Calculated properties

[ωB97X-D3(BJ)] gaseous TiCpMe2⁻, triplet, anion of: (cyclopentadienyl)dimethyltitanium: zero-point energy = 4.075 eV
[ωB97X-D3(BJ)] gaseous Si(CH2Ph)(OMe)3⁺, doublet, cation of: (benzyl)trimethoxysilane: zero-point energy = 6.774 eV
[ωB97X-D3(BJ)] gaseous PdMe, name: methylpalladium: zero-point energy = 0.944 eV, lowest harmonic frequency = 524 cm-1, largest harmonic wavenumber = 3129 cm-1
[ωB97X-D3(BJ)] gaseous MoCp(OH), name: (cyclopentadienyl)(hydroxo)molybdenum: zero-point energy = 2.621 eV
[ωB97X-D3(BJ)] gaseous ZnCl(NSi2H6), name: chloro(disilylamido)zinc: zero-point energy = 1.588 eV
[ωB97X-D3(BJ)] gaseous TaOI2, name: diiodooxotantalum: zero-point energy = 0.110 eV
[ωB97X-D3(BJ)] gaseous Ti(SH)2, name: bis(sulfanyl)titanium: zero-point energy = 0.452 eV, lowest harmonic frequency = 72 cm-1, largest harmonic wavenumber = 2661 cm-1
[ωB97X-D3(BJ)] gaseous Hf(NCO)2⁻, doublet, anion of: bis(isocyanato)hafnium: zero-point energy = 0.682 eV, lowest harmonic frequency = 8 cm-1, largest harmonic wavenumber = 2314 cm-1